ordered Ta$_{0.75}$Nb$_{0.25}$C (space group C2/m), uniaxial strain ∥ [010]: -0.8%
functional: DFT-PBEsol
cell volume per atom: 10.9 A^3/atom

PbCl$_2$ (space group Cmce), same cell size and shape as PbBr$_2$
functional: rev-vdW-DF2
theoretical E$_g$^dir: 3.216 eV
experiment: unstrained PbCl2 (orthorhombic, Pnma): band gap = 4.88 eV (298 K)